[LDA] hexagonal CaMgAl (P-62m), indium at the aluminum position (next to 6 Ca and 3 Mg), substitution level 1/9: DOS near EF (about ±0.4 eV) = 0.519 states/eV per atom
[TM] tetragonal RhPt2 (I4/mmm), neutral hydrogen interstitial, 27-atom supercell: DOS near EF (about ±0.4 eV) = 1.538 states/eV per atom
[r2SCAN+SOC] tetragonal MgScIr4Ga2 (P4/mmm), neutral gallium-on-magnesium antisite, 32-atom supercell: DOS near EF (about ±0.4 eV) = 0.160 states/eV per atom
[SOGGA] trigonal tantalum digermanide (P3112), neutral tantalum vacancy defect, 27-atom supercell: DOS near EF (about ±0.4 eV) = 0.329 states/eV per atom